Simulation summary

BeMnO2 (space group I-42d), using the BeMgO2 cell parameters by r2SCAN -> elastic constant C44 110.4 GPa, largest single-site spin moment (m_max) 4.430 Bohr magnetons, Voigt-Reuss-Hill Poisson ratio ν_VRH 0.363, polycrystalline longitudinal elastic wave velocity vl 8.201 km s⁻¹, aggregate shear-wave velocity VS 3.803 km s⁻¹, Debye characteristic temperature from elastic data 612.3 K
Ti4GaSiC2 (space group P-6m2) by PET-OMat-S (machine-learned potential) -> elastic constant C44 113.2 GPa, Voigt-Reuss-Hill Poisson ratio ν_VRH 0.206, polycrystalline longitudinal elastic wave velocity vl 7.654 km s⁻¹, aggregate shear-wave velocity VS 4.659 km s⁻¹, Debye characteristic temperature from elastic data 645.2 K
Ba3LaCu4 (space group P4/mmm) by PET-OMat-S (machine-learned potential) -> elastic constant C44 9.32 GPa, Voigt-Reuss-Hill Poisson ratio ν_VRH 0.326, polycrystalline longitudinal elastic wave velocity vl 2.755 km s⁻¹, aggregate shear-wave velocity VS 1.400 km s⁻¹, Debye characteristic temperature from elastic data 151.8 K
TiCo4Ni (space group F-43m) by r2SCAN (remark: doubtful) -> elastic constant C44 87.07 GPa, largest single-site spin moment (m_max) 1.804 Bohr magnetons, Voigt-Reuss-Hill Poisson ratio ν_VRH 0.323, polycrystalline longitudinal elastic wave velocity vl 6.068 km s⁻¹, aggregate shear-wave velocity VS 3.101 km s⁻¹, Debye characteristic temperature from elastic data 454.3 K
Co6VSi4 (space group P-6m2) by PET-OMat-S (machine-learned potential) -> elastic constant C44 116.5 GPa, Voigt-Reuss-Hill Poisson ratio ν_VRH 0.305, polycrystalline longitudinal elastic wave velocity vl 7.064 km s⁻¹, aggregate shear-wave velocity VS 3.740 km s⁻¹, Debye characteristic temperature from elastic data 550.7 K
Cu2InGaO4 (space group P-6m2) by MACE-MPA-0 (machine-learned potential) -> elastic constant C44 27.69 GPa, Voigt-Reuss-Hill Poisson ratio ν_VRH 0.346, polycrystalline longitudinal elastic wave velocity vl 5.579 km s⁻¹, aggregate shear-wave velocity VS 2.705 km s⁻¹, Debye characteristic temperature from elastic data 385.4 K
SrRh6Sn3Bi (space group P-6m2) by PET-OMAD-S (machine-learned potential) -> elastic constant C44 60.67 GPa, Voigt-Reuss-Hill Poisson ratio ν_VRH 0.346, polycrystalline longitudinal elastic wave velocity vl 4.482 km s⁻¹, aggregate shear-wave velocity VS 2.176 km s⁻¹, Debye characteristic temperature from elastic data 275.2 K
RhAl3 (space group P6_3/mmc) by SevenNet-l3i5 (machine-learned potential) -> elastic constant C44 10.58 GPa, Voigt-Reuss-Hill Poisson ratio ν_VRH 0.433, polycrystalline longitudinal elastic wave velocity vl 5.646 km s⁻¹, aggregate shear-wave velocity VS 1.942 km s⁻¹, Debye characteristic temperature from elastic data 263.9 K